compound  space group  system  method  remark  result
interstitial N2 in an amorphous In–Ga–Zn oxide with atomic ratio In:Ga:Zn = 2:1:3  -  charge 0, as an N2 molecule, with N bonded to no metal, and N bonded to Zn at 2.20 Å  DFT-r2SCAN  a learned potential made the glass  length of the N-N bond 1.098 Å; maximum harmonic wavenumber ν̃_max of the defect atoms, host held fixed 2342 1/cm; mean QTAIM charge of those N atoms -0.06 e
dissociation of adsorbed Ta(NH)Cl to adsorbed TaCl and NH on N-terminated ε-TaN(10-11)  -  -  RPBE//rev-vdW-DF2  this method puts whole depositions too far uphill  ΔrE for separately adsorbed species 0.36 eV
the reaction PF2* → PF* + F* on Al/Ni-terminated NiAl(110)  -  -  harmonic transition-state theory on optB88-vdW//rev-vdW-DF2  the same calculation in rev-vdW-DF2 missed its lab check on barriers  base-10 logarithm of the forward reaction rate constant in s⁻¹ at 200 °C 11.5; base-10 logarithm of the forward reaction rate constant in s⁻¹ at 300 °C 11.6; base-10 logarithm of the forward reaction rate constant in s⁻¹ at 400 °C 11.7; log10 of the reverse reaction rate per site in s⁻¹ at unit coverages and 300 °C 3.3
Nb3Si  I-4, no. 82  at the r2SCAN equilibrium geometry  HSE06 + Boltzmann transport with a constant mean free path  the same calculation in r2SCAN missed its lab check  apparent charge-carrier density from the modulus of the mean Hall constant at 295 K 2.06 ×10²² cm⁻³; μH/λ at 295 K (mean free path λ in nm) 0.756 cm² V⁻¹ s⁻¹
clean Cu(111)  -  C atom (bonded to 3 H and N; one of 4 alike) of intact adsorbed SiMe2(NMe2)2, adsorption density 1.14 nm⁻²  r2SCAN+rVV10  -  smallest bonded C–H distance 1.09 Å; longest C-H bond distance 1.10 Å; C-N bond distance 1.48 Å; height h above the top non-H atom of the adsorbate-free slab 2.9 Å
decomposition of chemisorbed or physisorbed Ti(CH3)(NH3)Cl3 to surface-bound Ti(CH3)(NH2)Cl3 and H on N/Ti-terminated TiN(100)  -  -  harmonic transition-state theory on RPBE//rev-vdW-DF2  -  base-10 logarithm of the forward reaction rate constant in s⁻¹ at 200 °C -1.5; base-10 logarithm of the forward reaction rate constant in s⁻¹ at 300 °C 0.9; base-10 logarithm of the forward reaction rate constant in s⁻¹ at 400 °C 2.6; log10 of the reverse reaction rate per site in s⁻¹ at unit coverages and 300 °C 3.7
monoclinic zirconia  P21/c, no. 14  Ti-on-Zr substitution, charge +2, spin 1, about C1 symmetry, nucleus: Ti with 7 O at 1.89 to 2.17 Å, part of the defect, 2.11 Å from the atom with the most spin  DFT-HSE06  transition-metal guests' couplings missed their lab check; a lower, rearranged state exists; much of the isotropic part may be the PAW potential's error; the orbital term is left out, and may be large  principal titanium-47 hyperfine parameter closest to zero 3.07 MHz; ⁴⁷Ti principal hyperfine coupling constant (intermediate in magnitude) 3.31 MHz; largest-magnitude principal value of the ⁴⁷Ti hyperfine tensor 3.41 MHz; core-polarization contribution to the ⁴⁷Ti isotropic hyperfine coupling -1.57 MHz
a-Si3N4 slab terminated by NH2 (4.3 nm⁻²) and NH (4.3 nm⁻²)  -  full inhibitor layer of octylphosphonic acid (bound by OctPO3H2 + NH2* → PC8H18O3* + NH3), 1.16 nm² periodic slab, molecular surface concentration 4.3 nm⁻²  r2SCAN+rVV10  one patch of a glass that a learned potential made; some protons have moved; the slab has a lower form  fractional coverage based on van der Waals radii 1; diameter of the largest opening between the molecules 0.0 Å; mean z_top of the molecules above the surface 10.4 Å
process e⁻ + Mo(C2H4)(CO)3 → Mo(CO)3⁻ + C2H4 (DEA, gas phase)  -  -  ωB97M-V//ωB97X-D3(BJ)  not checked against measurements  thermochemical onset at 0 K 0.17 eV
a-InGaZnO4 (cooling rate 270 K/ps)  -  O atom (of a hydroxyl; neighbours In at 2.15 Å (which has 6 O), In at 2.23 Å (5 O); H at 0.963 Å; 0.96 Å from the defect) at interstitial H (charge -1; as a hydroxyl; nearest metals In at 2.7 Å, In at 2.8 Å, Ga at 3.2 Å, In at 3.5 Å and Zn at 3.5 Å)  DFT-r2SCAN  not checked against measurements; a learned potential made the glass; it may ionize in a larger cell; metals trap two of the electrons, and in HSE06 such forms are almost never as stable as charge +1; without the cell's charged background, about 0.2 eV higher per unit of positive charge; with the core hole its sign may differ  initial-state contribution to the O 1s binding energy shift from the average over O atoms in the defect-free film -0.11 eV; O 1s binding energy shift without final-state effects, relative to the same atom in the absence of the defect 1.03 eV
amorphous Ta2O5 with 4.7×10¹⁴ OH/cm²  -  bis(tert-butylimido)bis(dimethylamido)molybdenum adsorbed, 1.27 nm² supercell, gas pressure 10 Pa  transition-state theory on ωB97M-V//r2SCAN+rVV10  not checked against measurements; a lower, reacted state exists; crowded by its periodic images; one patch of a glass that a learned potential made; the slab has a lower form  log10 of the equilibrium fractional coverage of the molecular (non-dissociated) precursor state at 250 °C, ignoring its reactions -0.1
amorphous In-Ga oxide (In:Ga = 1:5)  -  O atom (bonded to 1 In and 2 Ga; 3.55 Å from the defect) at interstitial H (charge -1; as H on metal; nearest metals Ga at 1.7 Å, In at 2.3 Å, Ga at 2.5 Å, In at 2.8 Å and In at 3.1 Å)  LAK on r2SCAN geometries  such values missed their lab check; a learned potential made the glass; usually not the lowest form at this charge  ¹⁷O QCC (C_Q) 4.74 MHz
second transition state (TS2) in the mechanism by which NH3 cleaves the W–O bond of WO2(OH)-OWO2OH (a cluster representing WO3) in water  -  3 further explicit waters, etchant at 1 mol/L, a path on which the metal first binds the new group; at this point: W-O breaks  B3LYP-D4/C-PCM  -  internuclear distance of the scissile W–O bond to the leaving group 3.284 Å; magnitude of the imaginary wavenumber 46 1/cm
surface reaction SiF2CH3_ads → SiFCH3_ads + F_ads on single-crystal Ru(0001)  -  -  rev-vdW-DF2  -  Si–F distance in the transition state, breaking bond 2.47 Å; magnitude of the imaginary vibrational wavenumber at the saddle point, slab kept rigid 173 1/cm; net QTAIM charge on the adsorbate in the transition state -0.25 e; ZPE(TS) − ZPE(reactant state) -0.04 eV
the gas-phase reaction IrCp(CO)2 → Ir(CO)2 + Cp  -  -  PBE0-D3(BJ)  not checked against measurements; spin-orbit coupling is treated only roughly  reaction enthalpy for bond cleavage at 298 K 394.8 kJ mol⁻¹; ΔS of reaction at T = 298 K and p = 1 bar 187 J/(mol K)
C interstitial at the (2 -3 5)/(-1 0 -1) asymmetric GB (104°) of NiSi (MnP structure)  -  ML-potential energy ranking 18 of 147 (1 = lowest energy), solute loading 0.79 atoms per nm²  DFT-r2SCAN  not checked against measurements; may depend on the cell's size  segregation energy with the solute's ground-state site in bulk NiSi taken as zero (negative when bound) -0.91 eV